Computed values

r²SCAN+rVV10 predicts that the reaction Hf-O-H* + Zr(NMe2)4 → Hf-O-Zr(NMe2)3* + HNMe2 (next cycle's ligand exchange; following O-H* + HfCl4 → O-HfCl3* + HCl and then O-HfCl3* + H2O → O-HfCl2(OH)* + HCl and then O-HfCl2(OH)* + H2O → O-HfCl(OH)2* + HCl and then O-HfCl(OH)2* + H2O → O-Hf(OH)3* + HCl; the grafted Hf is bonded to one O and one OH of the surface) on α-cristobalite SiO2(101) terminated by 4.9 non-geminal single silanol groups per nm² (1.63 nm² surface cell) has a formed Zr-O bond length in the final state (FS) of 2.43 Å.